Simulation summary

| Crystal | Case | Method | Remark | Initial-state ΔBE(Zn 1s) vs. the Zn mean in the defect-free film [eV] | Zn 1s binding energy shift without final-state effects, relative to the same atom in the absence of the defect [eV] |
|---|---|---|---|---|---|
| InGaZnO4 in a low-density amorphous state at 4.75 g/cm³ | Zn atom (bonded to 4 O; 3.29 Å from the defect) at an O vacancy holding one H (charge +1; as H on metal; the missing O was bonded to 2 In and 1 Ga; nearest metals Ga at 1.8 Å, In at 2.3 Å, In at 2.4 Å, Ga at 3.3 Å and Zn at 3.4 Å) | r²SCAN | not checked against measurements; a learned potential made the glass; without the cell's charged background, about 0.2 eV higher per unit of positive charge; with the core hole its sign may differ | 0.44 | 0.00 |